Computed values

Within HSE06, a Ru atom occupying a Ti lattice site in tetragonal lead titanate is found to have a most positive thermodynamically stable charge state of 1 e and a lowest stable net charge of -2 e.
Within DD-RSH-CAM, a Li interstitial in monoclinic hafnium oxide (remark: a lower state may be missing; the carriers may be the host's own; a further charge may be stable; this method missed its lab check) is found to have a most positive thermodynamically stable charge state of 1 e and a lowest stable net charge of 0.00 e.
A Cd atom occupying an In lattice site in monoclinic Al7InN8 in Cm (an ordered alloy) was studied in r²SCAN with HSE06 band edges (remark: a further charge may be stable; this method missed its lab check), where its most positive thermodynamically stable charge state equals 0.00 e and its lowest stable net charge equals -1 e.
Within DD-RSH-CAM, interstitial C in alpha-Al2O3 in R-3c (remark: a lower state may be missing; this method missed its lab check) is found to have a most positive thermodynamically stable charge state of 4 e and a lowest stable net charge of -2 e.
A Ti atom occupying an In lattice site in rhombohedral indium gallium zinc oxide (ZnInGaO4) in R3m was studied in DD-RSH-CAM (remark: a further charge may be stable; this method missed its lab check), where its most positive thermodynamically stable charge state equals 1 e and its lowest stable net charge equals 0.00 e.
A Na interstitial in ferroelectric lithium tantalate in R3c was studied in r²SCAN with HSE06 band edges (remark: a lower state may be missing; the guest may have taken a host atom's site; a further charge may be stable), where its most positive thermodynamically stable charge state equals 1 e.
Within DD-RSH-CAM, a Sn atom occupying an Y lattice site in monoclinic Al3YN4 in Cm (an ordered alloy) (remark: a lower state may be missing; a further charge may be stable; this method missed its lab check) is found to have a most positive thermodynamically stable charge state of 1 e and a lowest stable net charge of 0.00 e.
A C atom occupying an O lattice site in alpha-tin monoxide was studied in r²SCAN+rVV10 with HSE06 band edges (remark: a further charge may be stable; this method missed its lab check), where its most positive thermodynamically stable charge state equals 0.00 e.
A P interstitial in CuAu-I AlGaAs2 (an ordered alloy) was studied in r²SCAN with HSE06 band edges (remark: a lower state may be missing), where its most positive thermodynamically stable charge state equals 1 e and its lowest stable net charge equals -1 e.
An As atom occupying a Mg lattice site in magnesium aluminate spinel was studied in r²SCAN with HSE06 band edges, where its most positive thermodynamically stable charge state equals 3 e and its lowest stable net charge equals -1 e.
Within DD-RSH-CAM, an As atom occupying a N lattice site in sinoite (disilicon dinitride oxide) (remark: a charge may not be stable; the carriers may be the host's own; a further charge may be stable) is found to have a most positive thermodynamically stable charge state of 4 e.
A Zr atom occupying an Al lattice site in cubic AlIn3As4 in P-43m (an ordered alloy) was studied in HSE06 (remark: this method missed its lab check), where its most positive thermodynamically stable charge state equals 1 e and its lowest stable net charge equals 0.00 e.
A Ni interstitial in cadmoselite (cadmium selenide) was studied in HSE06 (remark: a lower state may be missing; a charge may not be stable; a further charge may be stable; this method missed its lab check), where its most positive thermodynamically stable charge state equals 2 e.
Interstitial Mo in ScAl7N8 in Cm (an ordered alloy) was studied in HSE06 (remark: a lower state may be missing; a further charge may be stable; this method missed its lab check), where its most positive thermodynamically stable charge state equals 5 e and its lowest stable net charge equals 0.00 e.
Within r²SCAN with HSE06 band edges, a Pb atom occupying a Si lattice site in α-silicon nitride in P31c (on the 6c site with 4 N neighbours at a mean 1.74 Å) is found to have a most positive thermodynamically stable charge state of 0.00 e and a lowest stable net charge of -2 e.
Interstitial P in 3R-MoS2 in R3m was studied in HSE06 (remark: a lower state may be missing; a further charge may be stable; this method missed its lab check), where its most positive thermodynamically stable charge state equals 0.00 e and its lowest stable net charge equals -1 e.
Interstitial Si in Cu2O in Pn-3m was studied in HSE06 (remark: a lower state may be missing; a charge may not be stable; a further charge may be stable; this method missed its lab check), where its most positive thermodynamically stable charge state equals 2 e.
Interstitial Pd in hexagonal La2O3 in P-3m1 was studied in HSE06 (remark: a further charge may be stable; a lower state may be missing; this method missed its lab check), where its most positive thermodynamically stable charge state equals 4 e and its lowest stable net charge equals 0.00 e.
A Ta atom occupying a Si lattice site in zinc-blende GeSi was studied in DD-RSH-CAM, where its most positive thermodynamically stable charge state equals 1 e and its lowest stable net charge equals -1 e.
Interstitial As in rhombohedral YOF in R-3m was studied in DD-RSH-CAM (remark: a lower state may be missing; the guest may have taken a host atom's site; a further charge may be stable; this method missed its lab check), where its most positive thermodynamically stable charge state equals 5 e and its lowest stable net charge equals -3 e.
Within r²SCAN with HSE06 band edges, an As atom occupying a Si lattice site in beta-silicon carbide (remark: a further charge may be stable; this method missed its lab check) is found to have a most positive thermodynamically stable charge state of 1 e and a lowest stable net charge of 0.00 e.
Within r²SCAN+rVV10 with HSE06 band edges, a Fe interstitial in tungstenite (tungsten disulfide) in P63/mmc (remark: a lower state may be missing) is found to have a most positive thermodynamically stable charge state of 1 e.
Within HSE06, a Cu interstitial in alpha-aluminum fluoride in R-3c (remark: a lower state may be missing; this method missed its lab check) is found to have a most positive thermodynamically stable charge state of 2 e and a lowest stable net charge of -1 e.
Within DD-RSH-CAM, a Sb atom occupying a Zr lattice site in monoclinic HZO (HfZrO4) in P21 (an ordered alloy) (remark: this method missed its lab check) is found to have a most positive thermodynamically stable charge state of 1 e and a lowest stable net charge of -1 e.
A Na interstitial in monoclinic arsenic triselenide (As2Se3) in C2/m was studied in r²SCAN+rVV10 with HSE06 band edges (remark: a lower state may be missing; this method missed its lab check), where its most positive thermodynamically stable charge state equals 1 e and its lowest stable net charge equals 0.00 e.
A H atom occupying a Se lattice site in orthorhombic GeAsSe in Pnna was studied in r²SCAN+rVV10 with HSE06 band edges (remark: this method missed its lab check), where its most positive thermodynamically stable charge state equals 1 e and its lowest stable net charge equals -1 e.
Within r²SCAN with HSE06 band edges, interstitial Mn in MgO in Fm-3m (remark: a lower state may be missing; the guest may have taken a host atom's site; a further charge may be stable) is found to have a most positive thermodynamically stable charge state of 4 e.
Within HSE06, an O atom occupying a P lattice site in gallium phosphide (GaP) (remark: this method missed its lab check) is found to have a most positive thermodynamically stable charge state of 1 e and a lowest stable net charge of -1 e.
A Sn atom occupying a Sb lattice site in indium antimonide (InSb) was studied in DD-RSH-CAM (remark: this method missed its lab check), where its most positive thermodynamically stable charge state equals 0.00 e and its lowest stable net charge equals -1 e.
Within HSE06, a Hf atom occupying an Y lattice site in YAG (YAG) in Ia-3d (remark: a further charge may be stable; this method missed its lab check) is found to have a most positive thermodynamically stable charge state of 1 e and a lowest stable net charge of 0.00 e.
Within dielectric-dependent range-separated hybrid r²SCAN, Cl substitutional at the Se site of freestanding single-layer 1T-PtSe2 is found to have a maximum stable defect charge q_max of 1 e and a lower end of the range of stable charges of -1 e.
Within HSE06, Cd on Ge's site in diamond-cubic Ge in Fd-3m (remark: a further charge may be stable; this method missed its lab check) is found to have a most positive thermodynamically stable charge state of 0.00 e.